Calculated properties

compound; symmetry; functional; volume [Å³/atom]
Al2 Ga2 S1 Te5; P1; PET-OMAD-S (machine-learned potential); 29.2